DFT results

Compound & Symmetry & Method & avg. NN distance at the Pt site (14 neighbors) [Å] \\
\hline
W3Pt2Si4 & C2/m & r2SCAN meta-GGA & 2.876 \\